Within DFT-PBEsol, Cu3TaS2Te2 [Cmm2, no. 35] (-3% strain applied along the [010] axis) is found to have an energy relative to the unstrained cell of 4.182 meV/atom and a uniaxial stress, positive in tension of -1.979 GPa.